DFT results

VZnAl2 (P4/mmm) was studied in DFT (r2SCAN), where its modulus of elasticity in shear equals 85 GPa and its modulus of elasticity equals 203 GPa. Within DFT (PBEsol), Nb3Ni2Si (Fd-3m) is found to have a modulus of elasticity in shear of 62 GPa and a modulus of elasticity of 168 GPa. strontium hafnium oxide (Sr₂Hf₃O₈) (C2/m) was studied in DFT (r2SCAN), where its modulus of elasticity in shear equals 51 GPa and its modulus of elasticity equals 134 GPa. rubidium copper tantalum telluride (Rb₂CuTaTe₄) (Fddd) was studied in r²SCAN+rVV10, where its modulus of elasticity in shear equals 7 GPa and its modulus of elasticity equals 18 GPa. Within DFT (r2SCAN), LuMoO4 (P-1) is found to have a modulus of elasticity in shear of 60 GPa and a modulus of elasticity of 152 GPa. Within r²SCAN+rVV10, Sc2OI3 (C2/m) is found to have a modulus of elasticity in shear of 12 GPa and a modulus of elasticity of 31 GPa. Within r²SCAN+rVV10, Ti₅Mo₃ intermetallic (C2/m) is found to have a modulus of elasticity in shear of 45 GPa and a modulus of elasticity of 122 GPa. Within DFT (PBEsol), lithium yttrium telluride (LiY₃Te₄) (I4/mmm) is found to have a modulus of elasticity in shear of 31 GPa and a modulus of elasticity of 79 GPa.